FeB-type SiTi, substitutional vanadium impurity at the Ti site, 6.25% V substitution
functional: GGA-PBE
a-axis length: 6.510 Å
length of lattice vector b: 3.642 Å
unit-cell parameter c: 4.999 Å
average distance from the impurity site to the 7 nearest atoms: 2.593 Å
relative change in volume per atom: -0.745 %

ordered Zn$_{0.75}$Cd$_{0.25}$As$_2$ (C222, #21), neutral vacancy on the Zn sublattice (site 2 of 2), simulation box of 24 atoms
functional: r²SCAN
average outward breathing displacement of the defect's nearest neighbours: 0.073 Å
largest displacement of a host atom: 0.125 Å

LaYCo2O6 (R32)
functional: GGA-PBEsol
remark: doubtful: it includes the strain energy of another functional's geometry
E$_f$: -2.3 eV per atom

AgAl3 (Cmmm), neutral Ag-on-Al antisite (next to 4 Ag and 8 Al), 32-atom cell
functional: GGA-PBEsol
average outward breathing displacement of the defect's nearest neighbours: 0.003 Å
largest displacement of a host atom: 0.060 Å

ordered Ge$_{1.5}$Si$_{1.5}$N$_4$ (Cc, #9)
functional: GGA-PBE
a-axis length: 8.059 Å
length of lattice vector b: 13.94 Å
unit-cell parameter c: 5.827 Å

AlMgO$_4$Sc(11-20) surface (R3m, #160), 8.1 Å thin film
functional: GGA-PBEsol
E$_{vac}$ − E$_{VBM}$: 5.7 eV

WN (P63/mmc)
functional: RPBE
density of states within about 0.4 eV of the Fermi energy: 0.339 states/eV per atom

ordered TaAs$_{0.5}$P$_{0.5}$ (Imm2, #44)
functional: GGA-PBE
remark: doubtful: it includes the strain energy of another functional's geometry
E$_f$: -0.7 eV per atom

phenacite-type Ge$_3$N$_4$(0001) surface, 4.7 Å thin film
functional: LDA
computed band gap E$_g$: 0.3 eV

MnNb, film with its surfaces parallel to the (010) planes, ≈11-Å-thick layer, film plane {110} in the underlying cubic frame, outermost Mn exchanged for Fe
functional: LDA
net spin moment: 0.4 μ_B/atom

ordered Sc$_{0.5}$Ga$_{0.5}$N (Pmn2$_1$, #31)
functional: PET-OMAD-S+D3(BJ) (machine-learned potential)
mean atomic volume: 12 Å³/atom

Ge$_2$Rh$_2$Sr(101) surface (I4/mmm, #139), 11.8 Å thin film
functional: r²SCAN
WF: 4.4 eV

rutile O$_2$Rh(100) surface, 6.7 Å thin film
functional: GGA-PBE
remark: doubtful: it includes the strain energy of another functional's geometry
surface energy: 1.4 J m-2

molybdenite (MoS$_2$) (P6$_3$/mmc, #194), neutral vacancy on the S sublattice, in-plane strain: +2.4% biaxial, plane: (0001), cell size: 24 atoms, μ_Mo at the Mo-rich limit
functional: PBE+D3(BJ)
formation energy: 2.1 eV

CoCu(10-10) surface (P6$_3$/mmc, #194), 8.5 Å thin film
functional: PET-OMat-S (machine-learned potential)
surface energy: 1.8 J m-2

NiCuAl2 (P4/mmm), (110) surface, 6.2 Å film
functional: GGA-PBEsol
WF: 4.6 eV